Computed values

germanium-I, B_Ge-Bi_Ge complex, at the measured lattice, charge 0, C3v symmetry, atom: the defect's B, with 3 Ge and 1 Bi as neighbours by r2SCAN meta-GGA => single-atom spring constant k_max along the stiffest direction with all other atoms clamped 11.9 eV/Å², second-largest eigenvalue of the single-atom Hessian (all other atoms frozen) 11.9 eV/Å², on-site force constant along the softest direction (all other atoms fixed) 8.37 eV/Å²
w-aluminum nitride, B_Al-V_Al complex, charge -2, C1 symmetry, atom: the defect's B, with 4 N as neighbours by r2SCAN meta-GGA => single-atom spring constant k_max along the stiffest direction with all other atoms clamped 20.2 eV/Å², second-largest eigenvalue of the single-atom Hessian (all other atoms frozen) 16.1 eV/Å², on-site force constant along the softest direction (all other atoms fixed) 12.1 eV/Å²
h-boron nitride (space group P6₃/mmc, #194), Al_B-C_B complex, at the measured lattice, charge -1, C1 symmetry, atom: the defect's C, with 3 N as neighbours by r2SCAN meta-GGA (remark: the defect's name may not fit its relaxed structure) => single-atom spring constant k_max along the stiffest direction with all other atoms clamped 72.0 eV/Å², second-largest eigenvalue of the single-atom Hessian (all other atoms frozen) 55.8 eV/Å², on-site force constant along the softest direction (all other atoms fixed) 18.5 eV/Å²